Compound, System, Method, Remark, Result
non-crystalline Al2O3 layer over a non-crystalline InGaZn4O7 underlayer, model's 7 O atoms bonded to three Zn and one In in the amorphous InGaZn4O7 in a stack, PBEsol on HSE06 geometries, atoms' shifts narrowly missed their lab check; one small model of the interface, mean initial-state O 1s binding energy shift relative to the average in the amorphous InGaZn4O7 interior -0.34 eV; lowest initial-state O 1s BE shift with respect to the average line position inside the a-InGaZn4O7 -0.59 eV; maximum initial-state O 1s binding energy minus the corresponding average inside the amorphous InGaZn4O7 -0.05 eV
the gas-phase dissociative electron attachment e⁻ + ClNO2 → NO2⁻ + Cl, -, B2GP-PLYP-D3(BJ)//ωB97X-D3(BJ), not checked against measurements, thermochemical threshold at 0 K -0.80 eV
dissociative ionization of gaseous TeO2 into TeO + O⁺ + 2 e⁻ by electron impact, -, B2GP-PLYP-D3(BJ)//ωB97X-D3(BJ), not checked against measurements, thermochemical threshold at 0 K 17.42 eV
the transition state of the gas-phase protolysis SiH2I2 + HCl → SiHClI2 + H2, singlet path, ωB97X-D3(BJ), -, d(Si–H) of the breaking bond 1.67 angstrom; Si-H Mayer bond order (breaking bond) 0.45; d(H–Cl) of the breaking bond 1.69 angstrom; H-Cl Mayer bond order (breaking bond) 0.29; r(Si–Cl) for the bond being formed 2.44 angstrom; Mayer bond order (MBO) of the Si–Cl bond being formed 0.65
gaseous GaMe(hfac)⁻, "triplet, anion of: (hexafluoroacetylacetonato)(methyl)gallium", ωB97M-V//ωB97X-D3(BJ), "the singlet is spin-contaminated, so the true gap is probably about twice this; a ground state's spin is unsure", "singlet–triplet splitting ΔEST (singlet minus triplet, no ZPE) 0.02 eV"
baddeleyite-type HfO2, "S_O center, on the O site with 3 Hf neighbours at a mean 2.08 Å, net spin 0 μB at charge 0 and 1 μB at charge -1", DD-r²SCAN, the host also self-traps holes; such values missed their lab check, "vertical luminescence energy for valence-band hole capture, initial defect charge -1 5.12 eV"
amorphous Al2O3 with 7.2×10¹⁴ OH/cm², "reaction O-H* + SiH3Cl → O-SiH3* + HCl, 1.11 nm² cell, gas at 10 Pa", transition-state theory on HSE06-D3(BJ)//r²SCAN+rVV10, r2SCAN+rVV10 missed its lab check on sticking probabilities; a higher saddle may lie on the way; includes a surface proton's move; one patch of a glass that a learned potential made; other bonds change too; the saddle may be that of another motion; the slab has a lower form, "log10(net TOF / s⁻¹) at 150 °C, without competing reactions 3.5; log10(net TOF / s⁻¹) at 250 °C, without competing reactions 2.9; log10(net TOF / s⁻¹) at 350 °C, without competing reactions 2.4; log10(net TOF / s⁻¹) at 450 °C, without competing reactions 2.1"
gaseous CrBr4, name: chromium tetrabromide, ωB97M-V//ωB97X-D3(BJ), -, Cr(3d) character of the attached electron's orbital at the anion's equilibrium geometry 49 %; Br(4p) character of the attached electron's orbital at the anion's equilibrium geometry 47 %; RMS radius of the excess-electron orbital in the relaxed anion 1.9 angstrom